First-principles data

## trigonal Tb2PBr2 [P-3m1, #164]
r2SCAN results
remark: 4f levels left out
calculated E_gap: 0.00 eV